Calculated properties

potassium titanium oxide K2TiO3 (Cmcm), oxygen-site vacancy, Wyckoff position 8e (0.37, 0, 0), at the chemical potential limit most favorable to the defect by r2SCAN with HSE06 band edges (remark: further charges may be stable) -> midgap formation energy -0.29 eV
Ca2TiSnSi2O10 (P-1), phosphorus dopant on a silicon site, at the defect's most favorable μ limit by r2SCAN with HSE06 band edges (remark: further charges may be stable) -> midgap formation energy -0.49 eV
tungsten molybdenum sulfide WMoS4 (Cmm2), interstitial hydrogen, at the defect's most favorable μ limit by r2SCAN+rVV10 with HSE06 band edges -> midgap formation energy 2.13 eV
BeSnAsP (I212121), C on As's site, in the growth that favours it most by r2SCAN with HSE06 band edges -> midgap formation energy 2.12 eV
K2MgH4 (I4/mmm), interstitial Mg, in equilibrium with the phases into which the crystal would decompose by r2SCAN with HSE06 band edges (remark: further charges may be stable) -> midgap formation energy 2.09 eV
Ba2GaGeN (P21/m), gallium-site vacancy, at the defect's most favorable μ limit by r2SCAN+rVV10 with HSE06 band edges (remark: further charges may be stable) -> midgap formation energy 1.33 eV
2H-CuInO2 (P63/mmc), In vacancy, in the growth that favours it most by r2SCAN with HSE06 band edges (remark: further charges may be stable) -> midgap formation energy 4.46 eV
cadmium arsenide CdAs2 (I4122), sulfur dopant on an arsenic site, at the defect's most favorable μ limit by r2SCAN+rVV10 with HSE06 band edges (remark: further charges may be stable) -> midgap formation energy 1.00 eV